According to HSE06, SrMn2Cl6 (space group P-31m, no. 162) has a cell volume per atom of 26.2 Å^3/atom.

According to PBEsol, BaYPt2 (space group P4/mmm) has a cell volume per atom of 23.4 Å^3/atom.

At the PBEsol level, CaYSb (space group P4/nmm, no. 129) shows a cell volume per atom of 29.0 Å^3/atom.

According to r²SCAN0, InAl3P2As2 (space group R3m) (+2% biaxial strain in the (0001) plane) has a cell volume per atom of 23.3 Å^3/atom.

According to LDA, TaNb3Se2 (space group P4mm, no. 99) ((001) biaxial strain, ε = +3%) has a cell volume per atom of 19.0 Å^3/atom.

At the optPBE-vdW level, ZnBiBr (space group Cmcm, no. 63) shows a cell volume per atom of 33.5 Å^3/atom.

At the r2SCAN level, CaLaTi4Ir6 (space group I4/mmm, no. 139) shows a cell volume per atom of 16.9 Å^3/atom.

According to HSE06, SrRhFeB2 (space group I-4m2, no. 119) (remark: doubtful: a missing or small moment may come from starting with too little spin, or none) has a cell volume per atom of 15.3 Å^3/atom.

According to SOGGA11, Ce2Co2Si3Ge3 (space group C2, no. 5) has a cell volume per atom of 17.5 Å^3/atom.

At the MACE-MPA-0 (machine-learned potential) level, RbScGeCl6 (space group P312, no. 149) ((10-10) biaxial strain, ε = -2.25%) shows a cell volume per atom of 32.2 Å^3/atom.

According to r2SCAN, BeZn3Te4 (space group P-43m, no. 215) has a cell volume per atom of 27.0 Å^3/atom.

According to MS2, CuTl3P2Te2 (space group P-4m2) has a cell volume per atom of 29.0 Å^3/atom.